First-principles data

At the r2SCAN+rVV10 level, t-Hf₀.₅Zr₀.₅O₂ (space group P42/nmc) co-doped with 12.5% Gd and 6.25% Ge on cation sites plus 3.12% compensating V_O per O site (0 GPa, Hf₁₃Zr₁₃Gd₄Ge₂O₆₂ quasirandom supercell, single configuration) (remark: the tetragonal cell is distorted, and is tetragonal only on average) shows an average Z*_Born(Gd) of 4.04 e, an average Z*_Born(Hf) of 5.26 e, an average Z*_Born(Zr) of 5.34 e, an average Z*_Born(Ge) of 3.82 e and an average Z*_Born(O) of -2.61 e.
According to r2SCAN+rVV10, t-phase ZrO₂ (P42/nmc) with 6.25% Gd (cation-site basis) and 1.56% compensating O vacancies (O-site basis) (epitaxially strained to the (111) plane of the polar phase at +3% biaxial strain, in its own lowest-energy orientation, single Zr₃₀Gd₂O₆₃ SQS) (remark: the tetragonal cell is distorted, and is tetragonal only on average) has an average Z*_Born(Gd) of 4.07 e, an average Z*_Born(Zr) of 5.33 e and an average Z*_Born(O) of -2.66 e.
According to r2SCAN+rVV10, t-ZrO₂ (space group P42/nmc) co-doped with 6.25% Gd and 3.12% Si on cation sites plus 1.56% compensating V_O per O site (0 GPa, Zr₂₉Gd₂SiO₆₃ quasirandom supercell, single configuration) has an average Z*_Born(Gd) of 4.07 e, an average Z*_Born(Zr) of 5.39 e, an average Z*_Born(Si) of 3.76 e and an average Z*_Born(O) of -2.67 e.